crystal; symmetry; system; theory; remark; result; experiment
Pd₄Ag₃Hg; #38; -; r2SCAN; -; magnetic moment 0.0 μ_B/atom; -
ZnTeO₄; #13; -; derived from HSE06, and from the study of doping limits (r²SCAN, against HSE06's band edges); -; width of the Fermi-level window between the doping limits 1.96 eV; -
Ca2MoRe2O12; C2/c; -; r2SCAN; -; computed smallest direct gap 3.59 eV; -
monoclinic SrC₂; -; -; r²SCAN+rVV10; -; "crystal density 3.26 g/cm³; decomposition energy (negative if stable) 28 meV per atom; crystal binding energy relative to isolated atoms 5.93 eV per atom"; SrC2 (I4/mmm): density 3.19 g/cm³ (pycnometry)
Ce7Ni2O16; I4/mmm; -; r²SCAN+U; -; computed smallest direct gap 1.27 eV; -
Sn₃WTe₃Se₂; #7; -; HSE06+D3; -; magnetic moment 0.0 μ_B/atom; -
TlVSiO₅; #152; -; HSE06; -; computed smallest direct gap 3.91 eV; -
Ba₃ScRuSbO₄; #129; (0 0 1)-oriented surface; r²SCAN+rVV10; -; E_surf 0.6 J m-2; -
Zr5AgIn2; I4/mcm; (001) surface; r2SCAN; -; work function 3.7 eV; -
ZnBeSe₂; #31; -; r2SCAN; -; "modulus of rigidity 40 GPa; Young's modulus (Y) 100 GPa"; -
PbIn₁₆Se₇S₁₆; #8; (1 1 1)-oriented surface; r2SCAN; perhaps lowered by a distortion; E_surf 0.3 J m-2; -
CeZnV2O8; C2/m; (10-1) surface; r2SCAN; -; ionization potential 7.9 eV; -
BaSrGeSi₃; #62; -; r2SCAN; -; Young's modulus (Y) 58 GPa; -
Na₃ScCl₆; #14; -; derived from HSE06, and from the study of self-trapping (r²SCAN+rVV10, with the carrier's self-interaction removed), with any spin-orbit correction; -; computed band gap (including any spin-orbit correction) minus the self-trapped hole level depth 2.78 eV; -
BaAl3; Cmcm; -; r2SCAN; -; E_form -0.3 eV per atom; -
BeCO₃; #176; -; r²SCAN+rVV10; -; E_form -1.9 eV per atom; BeCO3 (phase not stated): formation enthalpy -245 kcal/mol (298.15 K)
Na₅IO₆; #12; -; r2SCAN; -; "modulus of rigidity 38 GPa; Young's modulus (Y) 95 GPa"; -
WN2; Fd-3m; -; r²SCAN+rVV10; -; E_form -0.2 eV per atom; -
MgPtMoO6; P312; -; r2SCAN; -; computed energy gap 1.6 eV; -
Sr₅CuO₃(O₂)₃; #10; -; r²SCAN+U+rVV10; -; cell volume per atom 14 A^3/atom; -
Li2In; P6/mmm; -; r²SCAN, from the elastic constants; -; "polycrystalline longitudinal sound velocity 4.14 km/s; transverse elastic wave velocity vt of the polycrystalline material 2.62 km/s; elastic Debye temperature 321 K"; -
ordered In₂Se₂.₅S₀.₅; #74; -; r²SCAN+rVV10; -; E_form -0.7 eV per atom; -
La₄Y₈Ni₈Cu₄Si₂₀SeS₃; #25; -; r2SCAN; -; bulk elastic modulus 110 GPa; -
GaAlSe₃; #159; (101̄0)-oriented surface; r²SCAN+rVV10; -; E_surf 0.6 J m-2; -
LiSbO3; R-3; -; HSE06; -; computed energy gap 4.9 eV; -
CeZnMoO₆; #18; -; HSE06; -; computed energy gap 3.8 eV; -
Fe8AuB8; Pmmn; (001) surface; RPBE; on (001), next to Au; "RPBE energy barrier for dissociative chemisorption of H₂(g) 0.73 eV; H₂ dissociation TS energy (RPBE) 0.73 eV; DFT-RPBE energy of side-by-side H₂ dissociation products 0.22 eV"; -
Heusler Cu₂TiIn; #225; (1 1 0)-oriented surface; RPBE; -; energy of adsorption of CO (GGA-RPBE) -1.63 eV; -
Ru₃IrGaGe₃; #146; (011̄2)-oriented surface; r2SCAN; -; E_surf 1.8 J m-2; -
MgZnGaS₃Cl; #6; -; HSE06; -; magnetic moment 0.0 μ_B/atom; -
NiPd₂Si₆; #164; (0001)-oriented surface; the study of adsorption in HSE06 (starting from r²SCAN's structures); -; CO adsorption energy (HSE06) -0.60 eV; -
Ni₄GaSi₇; #215; temperature: 1200; PET-MAD, by classical dynamics; -; mean linear thermal expansion coefficient from 300 to 1200 K by molecular dynamics with a universal interatomic potential 14.4 10⁻⁶/K; -